Q: What does PW91 give for the barium zirconium telluride BaZrTe3 (P6_3/mmc, hexagonal) (remark: doubtful: it includes the strain energy of another functional's geometry)?
A: The ΔE_f is -1.2 eV atom⁻¹.